| formula | space group | functional | lowest q = 0 optical phonon frequency ν$_{opt}$ (minus sign if imaginary) [1/cm] |
|---|---|---|---|
| GaAsO4 | C2221 | r2SCAN | 66.09 |